Simulation summary

Within r2SCAN+rVV10, HfO2 (Pca2₁) doped with Ce at 6.25% of the cation sublattice ((111) film at +1% biaxial strain, one quasi-random Hf30Ce2O64 cell) is found to have a mean atomic charge of Ce from Bader analysis of 2.41 e, a mean atomic charge of Hf from Bader analysis of 2.73 e and a mean atomic charge of O from Bader analysis of -1.36 e.

the gas-phase reaction Ca(acnac)2 → Ca(acnac) + acnac (acnac: 4-methylamino-3-penten-2-onato) was studied in ωB97M-V//PBE0-D3(BJ) (remark: not checked against measurements), where its bond dissociation enthalpy (BDE) at 298 K equals 474.2 kJ/mol, its reaction Gibbs energy, ΔrG, at T = 298 K and p = 1 bar equals 415 kJ/mol, its reaction Gibbs energy, ΔrG, at T = 500 K and p = 1 bar equals 372 kJ/mol and its reaction Gibbs energy, ΔrG, at T = 700 K and p = 1 bar equals 330 kJ/mol.

An In atom (bonded to 6 O at 2.08 to 2.56 Å) in a-In–Ga–Zn–O with cation ratio In:Ga:Zn = 2:1:1 (defect-free, quenched sample 4) was studied in r2SCAN with semicore states (remark: such values missed their lab check, which had only other elements; a learned potential made the glass), where its ¹¹⁵In NQCC (C_Q) equals -213 MHz.

An O atom (bonded to 1 In, 1 Ga and 1 Zn at 1.82 to 2.05 Å) in a-In–Ga–Zn–O with cation ratio In:Ga:Zn = 1:3:2 (defect-free, quenched sample 3) was studied in r2SCAN with semicore states (remark: such values missed their lab check; a learned potential made the glass), where its ¹⁷O quadrupole coupling constant (C_Q) equals 4.56 MHz.

the gas-phase ion-pair formation e⁻ + Te(tBu) → Te⁻ + tBu⁺ + e⁻ was studied in ωB97M-V//ωB97X-D3(BJ) (remark: not checked against measurements), where its thermodynamic threshold (T = 0 K) equals 6.69 eV.

Within r2SCAN+rVV10, HfO2 in the centrosymmetric, antipolar orthorhombic Pbca structure (clamped to the polar phase's (001) plane at -2% biaxial strain, in its own lowest orientation) is found to have a mean atomic charge of Hf from Bader analysis of 2.73 e and a mean atomic charge of O from Bader analysis of -1.36 e.

gaseous ScCl3(SMe2) (name: trichloro(dimethyl sulfide)scandium) was studied in ωB97X-D3(BJ), where its Sc–Cl distance (center to ligand) equals 2.294 angstrom, its Sc–S distance equals 2.580 angstrom, its minimum Cl-Sc-Cl angle equals 117 deg, its θ_max(Cl–Sc–Cl) equals 122 deg and its Cl-Sc-S bond angle equals 97 deg.

Within DD-PBE0 on r2SCAN geometries, Al interstitial in a-ZnSnO3 (charge +3, Fermi level at mid-gap, mean over cells' lowest sites) (remark: not checked against measurements; a learned potential made the glass) is found to have a dissolution energy with respect to a free Al atom of -10.71 eV.

Within rev-vdW-DF2, the surface reaction Ru(TMM)(CO)(ads) → Ru(CO)(ads) + TMM(ads) on Ru(10-11) (tmm: trimethylenemethane) (remark: this method missed its lab check; no saddle was found on the path) is found to have a proposed-path barrier height above the adsorbed initial state of 0.64 eV.

Within DD-r2SCAN, Hg on Si's site in 4H-SiC (space group P63mc) (on the hexagonal site of Si, net spin 3 μB at charge +1 and 2 μB at charge 0) is found to have a mass-weighted displacement ΔQ between charge states +1 and 0 of 1.11 amu^½ Å and a largest atomic displacement between the +1 and 0 charge states of 0.06 angstrom.

An In atom (bonded to 6 O; 3.50 Å from the defect) at an O vacancy (charge 0; the missing O was bonded to 3 In and 1 Ga; nearest metals Ga at 1.6 Å, In at 1.8 Å, In at 2.4 Å, In at 2.7 Å and In at 3.4 Å) in a-In–Ga–Zn–O with cation ratio In:Ga:Zn = 3:1:1 was studied in r2SCAN (remark: not checked against measurements; a learned potential made the glass; with the core hole its sign may differ), where its initial-state In 1s core-level shift (CLS) from the mean In binding energy in the defect-free film equals 0.03 eV and its initial-state indium 1s core-electron binding energy minus that of the same atom without the defect equals 0.06 eV.

Within HSE06, interstitial O near the interface of amorphous SiO2 on amorphous InGaZnO4 (1.1 Å into the amorphous InGaZnO4 from interface 2, bonded to 3 In at charge +2, bonded to 1 Ga + 2 Zn at charge -2, Fermi level at the VBM of amorphous InGaZnO4, against O2 molecules) (remark: one site in one model; not checked against measurements) is found to have a ΔHf (q = -1) of 2.90 eV.

the reactant complex for gas-phase oxidative addition of SiH2Cl2 to RhCl(PF3) to give Rh(SiH2Cl)Cl2(PF3) (triplet) was studied in PW6B95-D3(BJ)//ωB97X-D3(BJ) (remark: not checked against measurements), where its enthalpy change from the free reactants at 298 K equals -64.0 kJ/mol.

gaseous RhOI2 (name: diiodooxorhodium) was studied in ωB97M-V//ωB97X-D3(BJ) (remark: not checked against measurements; spin-contaminated; probably a little low, as the bonds to iodine come out too short), where its electron affinity (vertical) equals 3.17 eV.

a pair of neutral Cl and Tl atoms in vacuum (lowest electronic state found, head-on collision, by centre-of-mass energy) was studied in scalar-relativistic Hartree-Fock (remark: not checked against measurements; lacks spin-orbit coupling, which matters here), where its distance of closest approach at 1 eV equals 1.899 angstrom, its distance of closest approach at 3 eV equals 1.817 angstrom, its distance of closest approach at 10 eV equals 1.642 angstrom, its distance of closest approach at 30 eV equals 1.410 angstrom and its distance of closest approach at 100 eV equals 1.113 angstrom.

the gas-phase ion-pair formation e⁻ + ZnEt(OSiMe3) → ZnEt⁺ + OSiMe3⁻ + e⁻ was studied in B2GP-PLYP-D3(BJ)//ωB97X-D3(BJ) (remark: not checked against measurements), where its thermodynamic threshold (T = 0 K) equals 8.61 eV.

An O atom (bonded to 1 In, 1 Ga and 2 Zn; 3.17 Å from the defect) at an O vacancy holding one H (charge +1; as H on metal; the missing O was bonded to 1 In, 2 Ga and 1 Zn; nearest metals Zn at 1.9 Å, In at 2.0 Å, Ga at 2.4 Å, Ga at 2.9 Å and Ga at 3.2 Å) in a-In–Ga–Zn–O with cation ratio In:Ga:Zn = 1:2:1 was studied in HSE06 on r2SCAN geometries (remark: such values missed their lab check; a learned potential made the glass; includes a lasting rearrangement of the glass), where its ¹⁷O quadrupole coupling constant (C_Q) equals 2.65 MHz.

An H atom (neighbours In at 2.40 Å (which has 5 O); nearest O at 2.40 and 2.58 Å) with the most spin in its sphere at interstitial H (charge 0; as H on metal; nearest metals In at 2.4 Å, Zn at 2.7 Å, Zn at 2.8 Å, Zn at 3.0 Å and In at 3.1 Å) in a-In–Ga–Zn–O with cation ratio In:Ga:Zn = 3:1:2 was studied in HSE06 on r2SCAN geometries (remark: a learned potential made the glass; the structure isn't a minimum in HSE06; this form is never the stable one in HSE06), where its ¹H a_iso equals 1315 MHz, its A_min(¹H) (hyperfine principal value of smallest magnitude) equals 1312 MHz, its intermediate-magnitude principal value of the ¹H hyperfine tensor equals 1316 MHz and its principal ¹H hyperfine coupling constant of greatest magnitude equals 1317 MHz.

benzaldehyde adsorbed on Si(100)-(2×1), with one OH and one H on each dimer, and every OH on the same side of the row (coverage 0.85 per nm², intact) was studied in rev-vdW-DF2//r2SCAN+rVV10 (remark: not checked against measurements; at best metastable, as a reacted form is lower in r2SCAN+rVV10), where its energy of adsorption, negative when adsorption is favorable equals -0.84 eV.

A Ga atom (with a share of the trapped electrons; neighbours O at 1.85, 1.88 and 1.90 Å; nearest metal In at 2.64 Å; 1.59 Å from the defect) at an O vacancy (charge 0; the missing O was bonded to 1 In, 1 Ga and 1 Zn; nearest metals In at 1.4 Å, Ga at 1.6 Å, Zn at 2.3 Å, Zn at 2.8 Å and Zn at 3.0 Å) in InGaZnO4 in the amorphous phase was studied in r2SCAN ΔSCF (remark: not checked against measurements; a learned potential made the glass), where its Ga 2p chemical shift in binding energy, referenced to the average of all Ga sites in the defect-free film equals -0.33 eV.

Within r2SCAN with semicore states, an O atom (bonded to 2 Ga and 1 Zn at 1.83 to 1.97 Å) in amorphous Ga-Zn mixed oxide with a molar Ga-to-Zn ratio of 5:1 (defect-free, quenched sample 2) (remark: such values missed their lab check; a learned potential made the glass) is found to have a ¹⁷O quadrupole coupling constant (C_Q) of 5.47 MHz.

Within r2SCAN + spin-orbit coupling + Boltzmann transport with a constant mean free path, hexagonal YZnGe (space group P63/mmc) (r2SCAN structure) (remark: the same calculation in r2SCAN missed its lab check; the mean Hall coefficient's sign depends on the scattering that is assumed) is found to have a normal Hall coefficient at 295 K (low field along a, negative for n-type conduction) of -7.01 ×10⁻¹⁰ m³/C, a RH (ordinary, B → 0, B ∥ c, T = 295 K, negative if electron-like) of -4.04 ×10⁻¹⁰ m³/C and an orientationally averaged weak-field ordinary Hall coefficient at 295 K of -6.02 ×10⁻¹⁰ m³/C.

the product complex of the gas-phase silylation Cu(iPr-amd) + SiH4 → Cu(SiH3) + HiPr-amd (singlet; HiPr-amd: N,N'-diisopropylacetamidine, iPr-amd: N,N'-diisopropylacetamidinate) was studied in ωB97X-D3(BJ), where its r(H–N) for the bond made in the reaction equals 1.01 angstrom and its hydrogen-nitrogen bond order from Mayer analysis for the bond that the reaction forms equals 0.98.

The reaction La* + PMe3(g) → La(PMe3)* at a top La atom (originally bonded to 9 F) on LaF3(0001) slab (1.33 nm² cell) was studied in r2SCAN+rVV10 (remark: not checked against measurements), where its ΔE_uptake of the ligand equals -0.93 eV.